Calculated properties

r²SCAN+rVV10 run on OH-terminated α-quartz SiO2(0001) (geminal silanols, 9.7 OH/nm²), etch step (*O)Si(OH)3 + HF(g) → *OH + SiF(OH)3(g) (HF breaking the last Si-O back bond; once the site has reacted with 1 H2O), lateral cell size: 1.44 nm² finished: change in the cell's outward dipole (after the step, with any gaseous product gone, from the surface before the step) = -0.18 e Å
r²SCAN+rVV10 on rescaled rev-vdW-DF2 geometries run on single Ge-for-Si substitution in the terminating Ni/Si plane of NiSi(010), axis convention b < a < c (remark: the same calculation in rev-vdW-DF2 missed its lab check on pure metals) finished: substitution energy (Ge taken from solid Ge, Si returned to solid Si) = -0.09 eV, segregation energy (from the like site 5.0 Å deep, negative if this site is favored) = -0.58 eV
B3LYP-D4/C-PCM run on aqueous cleavage of the Si-N bond of Si(NH2)2(OH)-NHSiH3 (a cluster model of silicon nitride) by NH2OH (by its O), 3 added explicit waters, c(etchant) = 1 mol/L, along the associative path (remark: this method missed its lab check; probably overstates the barrier, as another protonated group would leave first; ωB97M-V's Si-N barriers are far below those from measured etch rates) finished: Gibbs energy rise at 25 °C (between the two points that set ωB97M-V's barrier) = 56.7 kJ/mol
PBEsol run on Mo (molybdenum) [Im-3m], uniaxial tension along [111] superimposed on a constant hydrostatic pressure of 4 GPa, other stress components relaxed, stress and strain relative to the hydrostatic state finished: true tensile stress (at 15% tensile strain) = 27.3 GPa, true tensile stress (at 17.5% tensile strain) = 30.0 GPa, true tensile stress (at 20% tensile strain) = 32.3 GPa, true tensile stress (at 22.5% tensile strain) = 33.7 GPa, true tensile stress (at 25% tensile strain) = 33.0 GPa
LAK on r²SCAN geometries run on SnO2:Nb (P42/mnm, 6.25% of the Sn sublattice, [Nb] = 1.7×10²¹ cm⁻³), without spin-orbit coupling, periodic arrangement of neutral dopant atoms, undoped bulk r2SCAN cell dimensions (remark: not checked against measurements; dopant states pin the Fermi level, so the carrier count is an estimate) finished: Fermi level above the conduction band edge (undoped host with as many electrons in rigid bands) = 0.344 eV, density of states at the Fermi level (undoped host with as many electrons in rigid bands) = 5.7e+20 per eV per cm³
harmonic transition-state theory on RPBE//rev-vdW-DF2 run on surface reaction AlH(N(CH3)3)(ads) → Al(N(CH3)3)(ads) + H(ads) on Pt(111) (remark: the saddle is mainly another motion than the bond's breaking) finished: log10 of the backward rate constant in s⁻¹ (300 °C, per site at unit coverages) = 5.9
r²SCAN+rVV10 run on hydrogenated amorphous silicon carbide (SiC:H) with 42% H (modelled as Si40C44H60), one CO molecule, at one cell's lowest site, centred 2.08 Å from the nearest atom of the undisturbed glass, closest contact C to H 2.01 Å (remark: not checked against measurements; the glass is a bond-switching model; for the intact gas, which may also react with the glass) finished: solution energy (from the free gas, negative if bound) = 0.26 eV, zero-point correction to the solution energy = 0.05 eV
r2SCAN run on monoclinic HfO2 [P21/c], interstitial Au, net spin 0 μB at charge +1 and 1 μB at charge 0 (remark: one charge is never the lowest (negative U); such values missed their lab check) finished: relaxation energy (charge +1, from the geometry of charge 0) = 1.10 eV, Huang Rhys factor (charge +1, from the geometry of charge 0) = 30, effective phonon energy (charge +1, along the +1/0 configuration coordinate) = 30 meV, relaxation energy (charge 0, from the geometry of charge +1) = 1.13 eV, Huang Rhys factor (charge 0, from the geometry of charge +1) = 33, effective phonon energy (charge 0, along the +1/0 configuration coordinate) = 29 meV
PBEsol ΔSCF on r²SCAN+rVV10 geometries run on clean Si-Co-Si trilayer-terminated CoSi2(111), surface Co atom (bonded to H and 7 Si; 0.5 Å below the adsorbate-free surface's top heavy atom) beside reacted SiH4 (split into SiH3 (on Co) and H (on Co and Si)), surface concentration Γ = 0.91 nm⁻² (remark: its lab check passed, but had no case like this; its calibration, in a metal, may not carry over; other products may be lower) finished: core-level Co 2p3/2 binding energy (from the Fermi level, calibrated to one measured line) = 778.49 eV
LAK ΔSCF on r²SCAN geometries run on a-Al2O3 between platinum (111) contacts, Al atom (bonded to 5 O at 1.81 to 2.02 Å; 3.9 Å into the amorphous Al2O3 from the electrode's outer plane) in a stack (remark: atoms' shifts narrowly missed their lab check; one small model of the interface; the shift's zero is unsure by a few tenths of an eV; the frozen core made Al's shifts 12% off in test molecules) finished: core-level Al 2p binding-energy shift (relative to the mean line 3 to 5.5 Å from the metal in the amorphous Al2O3) = 0.24 eV
transition-state theory on rev-vdW-DF2//r²SCAN+rVV10 run on Cu2O(100) with a bridging OH density of 5.6 nm⁻², as a model of the native oxide on Cu, HfCl4 adsorbed on a full inhibitor layer of acetic acid (bound by AcOH + OH* → C2H3O2* + H2O; 5.6 per nm²), 1.43 nm² periodic slab, gas held at 10 Pa (remark: not checked against measurements; with estimated vibrations) finished: log10 of the equilibrium fractional coverage by the intact molecule, ignoring reactions (250 °C) = -0.3
r²SCAN+rVV10 run on one Mn atom on free-standing monolayer 1H-MoSe2 with a vacancy of one Mo and three of its Se neighbours (cut from the upper face), where it lands from above, in a periodic sheet of 77 atoms finished: highest filled level relative to the vacuum (on the atom's side) = -5.35 eV, lowest empty level relative to the vacuum (on the atom's side) = -4.90 eV
rev-vdW-DF2 run on bilayer of α-In2Se3-type In2S3 (fourfold side down) sliding from AbBcA BcCaB to AbBcA CaAbC stacking, stacking listed bottom to top, anions in uppercase (remark: not checked against measurements; rough, as the gap is nearly or fully closed; a layer's own planes slip at some shifts, so it may keep its form only by symmetry; sensitive to the choice of valence shells; a change to the β form may be easier than sliding) finished: sliding barrier (out of AbBcA BcCaB stacking) = 23.49 meV per unit cell, sliding barrier per area (out of AbBcA BcCaB stacking) = 1.792 meV/Å², sliding barrier (out of AbBcA CaAbC stacking) = 18.49 meV per unit cell
HSE06 on r²SCAN geometries run on amorphous InGaZnO4 generated with a cooling rate of 270 K/ps, O atom (bonded to 1 In, 2 Ga and 1 Zn; 2.79 Å from the defect) at interstitial H (charge -1; as a hydroxyl; nearest metals Ga at 2.4 Å, In at 2.5 Å, Zn at 2.6 Å, In at 2.7 Å and Zn at 2.7 Å) (remark: such values missed their lab check; a learned potential made the glass; it may ionize in a larger cell; metals trap two of the electrons, and in HSE06 such forms are almost never as stable as charge +1; includes a lasting rearrangement of the glass) finished: quadrupole coupling C_Q of ¹⁷O = 2.58 MHz
r2SCAN run on diamond cubic Si [Fd-3m], interstitial Mn, in its lowest form at each charge finished: isotropic principal value of the elastic dipole (positive if it expands the crystal) (charge +2, Fermi level at the valence band top) = 5.4 eV
r2SCAN run on zinc-blende GaAs [F-43m], As on Ga's site next to O on As's site, charge +1, atom: As with 3 As at 2.48 Å and 1 O at 3.11 Å, part of the defect finished: Bader charge of As (ground state) = 0.10 e, change in the Bader charge of As (from the perfect crystal) = 0.77 e
RPBE//rev-vdW-DF2 run on the reaction CH2CN* + O* → CHCN* + OH* on W(110) finished: activation barrier from the separately adsorbed reactants = 1.76 eV
B2GP-PLYP-D3(BJ)//ωB97X-D3(BJ) run on NH2⁻ formation via Zn atom loss upon electron attachment to gas-phase Zn(NH2) (remark: not checked against measurements) finished: thermochemical threshold energy at 0 K = 0.39 eV
r²SCAN+rVV10 run on Ta_4/MgO(100) (clean surface), not reacted with the substrate (remark: this method missed its lab check) finished: energy of the heaped or upright form less the flat-lying form = 0.76 eV
r2SCAN run on CdTe (cadmium telluride) [F-43m], γ-line for a rigid shift of 1/2[1-10] on the (111) plane, shuffle set, n = 10×10²⁰ cm⁻³ (remark: not checked against measurements) finished: unstable stacking fault energy (also relaxed sideways) = 225 mJ/m², fraction of the slip at the energy's maximum (also relaxed sideways) = 0.52
PBE0-D3(BJ)/SMD//B3LYP-D4 with 12 explicit outer waters run on reaction [La(HO2)(H2O)7]²⁺ + HO2⁻ ⇌ [La(HO2)2(H2O)5]⁺ + 2 H2O in aqueous solution, ligand, in any protonation state: peroxide (remark: the same calculation in ωB97M-V/SMD missed its lab check; the method's mean absolute error on like measurements is 2.2 log units) finished: log10 of the binding constant at 25 °C = 2.9
r²SCAN-D4//ωB97X-D3(BJ) run on product complex for the gas-phase ligand-exchange reaction RhF6 + AlCl3 → RhClF5 + AlCl2F, quartet spin state (remark: not checked against measurements) finished: enthalpy at 298 K relative to the separated reactants = -204.4 kJ/mol
LDA run on periodic stack of TiO2 and SnO2 (101) layers sharing one rutile lattice, unstressed stack of alternating 1- and 1-cation-plane slabs, Pc (remark: not checked against measurements) finished: calculated band gap = 1.81 eV
rev-vdW-DF2 run on reaction SiClCH3(a) → SiCH3(a) + Cl(a) on δ-Ni2Si(100), Ni termination, b < a < c axis convention (remark: not checked against measurements) finished: reaction energy (each species adsorbed separately) = -0.15 eV